Computed values

formula, symmetry, functional, result, experiment
CaCl2, Fm-3m, DFT (PBE), arithmetic mean of the Voigt and Reuss shear moduli 12.58 GPa; VRH Young's modulus 34.09 GPa; elastic stiffness c11 86.94 GPa; elastic stiffness c12 15.09 GPa; elastic stiffness c44 5.09 GPa, -
orthorhombic Pd-Ni-Sn compound PdNiSn2, Pmc21, SevenNet-l3i5 (machine-learned potential), "arithmetic mean of the Voigt and Reuss shear moduli 17.03 GPa; VRH Young's modulus 48.04 GPa; ν_VRH 0.410; speed of sound (longitudinal, polycrystalline) 3.511 km s⁻¹; polycrystalline transverse sound velocity 1.372 km s⁻¹; ΘD (elastic) 175.2 K", -
InAlO3, R32, DFT (PBEsol), arithmetic mean of the Voigt and Reuss shear moduli 90.14 GPa; VRH Young's modulus 235.3 GPa; elastic stiffness c11 355.3 GPa; elastic stiffness c12 169.8 GPa; elastic stiffness c13 121.3 GPa, -
monoclinic gallium gadolinium oxide (Ga3GdO6), Cm, MACE-MPA-0 (machine-learned potential), arithmetic mean of the Voigt and Reuss shear moduli 40.44 GPa; VRH Young's modulus 109.5 GPa, -
wurtzite InP, -, DFT (LDA), arithmetic mean of the Voigt and Reuss shear moduli 33.43 GPa; VRH Young's modulus 86.63 GPa; elastic stiffness c11 118.9 GPa; elastic stiffness c12 51.88 GPa; elastic stiffness c13 39.16 GPa, "InP (F-43m): shear modulus 33 GPa, Young's modulus 89 GPa"
monoclinic MnRhB2P2, Pm, PET-OMat-S (machine-learned potential), "arithmetic mean of the Voigt and Reuss shear moduli 86.96 GPa; VRH Young's modulus 226.3 GPa; ν_VRH 0.301; speed of sound (longitudinal, polycrystalline) 7.140 km s⁻¹; polycrystalline transverse sound velocity 3.809 km s⁻¹; ΘD (elastic) 567.1 K", -
orthorhombic Nb-Mo-Pt-Al compound Nb3Mo3PtAl, Pmm2, PET-OMat-S (machine-learned potential), "arithmetic mean of the Voigt and Reuss shear moduli 76.93 GPa; VRH Young's modulus 203.7 GPa; ν_VRH 0.324; speed of sound (longitudinal, polycrystalline) 5.466 km s⁻¹; polycrystalline transverse sound velocity 2.790 km s⁻¹; ΘD (elastic) 365.1 K", -
Si9C, Cm, GFN1-xTB (tight binding), "arithmetic mean of the Voigt and Reuss shear moduli 52.88 GPa; VRH Young's modulus 134.7 GPa; ν_VRH 0.273; empirically estimated Vickers hardness 7.985 GPa; speed of sound (longitudinal, polycrystalline) 8.638 km s⁻¹; polycrystalline transverse sound velocity 4.826 km s⁻¹", -